First-principles data

formula  symmetry  case  theory  me* [m0]
K6ZnS4  P63mc  uniaxial strain ∥ [11-20]: -0.75%  DFT (PBEsol)  0.35
OsSbS  P21/c  uniaxial strain ∥ [100]: +4.5%  DFT (PBEsol)  0.69
MgSO4  Cmcm  +1.8% shear strain between [010] and [100]  DFT (PBE)  0.50
magnesium carbodiimide (MgCN2)  R-3m  -  TASK  1.06